Simulation summary

α-cristobalite SiO2(101) with 4.9 single silanols per nm², reaction O-W(NtBu)2(NMe2)* + H → O-W(NtBu)2(NMeCH2)* + H2 (hydrogen abstraction by a radical; following O-H* + W(NtBu)2(NMe2)2 → O-W(NtBu)2(NMe2)* + HNMe2; the grafted W is bonded to one O of the surface), 1.63 nm² cell by RPBE//r2SCAN+rVV10 (remark: not checked against measurements; no other adsorption site was searched) => ΔE_ads of the pre-reaction complex (negative when bound) 0.07 eV